Computed values

[PBEsol] CuGe3As4 in Pmn2_1, No. 31: ΔH_f = 0.0 eV/atom
[HSE06] Co3PtAl4 in R3, No. 146: calculated energy band gap = 0.0 eV
[SCAN+rVV10] BaAs2P in C2/m, No. 12, (001) surface plane, thickness t = 13.5 Å: calculated minimum direct band gap = 0.698 eV
[HSE06] MgCd4BeS3Te3 in Cm, No. 8: absorption edge at α = 10 μm⁻¹ = 3.416 eV, reflectance (589 nm) = 20.56 %, index of refraction at 589 nm = 2.659, imaginary refractive index (589 nm) = 0.034, index of refraction at 193 nm = 2.317, imaginary refractive index (193 nm) = 1.799
[r2SCAN] Y2InP in R-3m, No. 166, neutral P vacancy, pure-element reservoirs, 28-atom supercell: E_f = 4.2 eV
[HSE12+SOC] SnGe2 in I-4m2, No. 119, (100) surface plane, H-capped slab of thickness 8.4 Å (remark: doubtful: this k-mesh is coarse for a metal): ionization potential = 4.8 eV
[PBEsol] Ru2IrCo in P-6m2, No. 187, (11-20) surface plane, thickness t = 4.0 Å: electron work function = 4.7 eV
[HSE06] TiSnS2Se2 in Imm2, No. 44, (110) surface plane, thickness t = 5.1 Å (remark: doubtful: this k-mesh is coarse for a metal): electron work function = 4.9 eV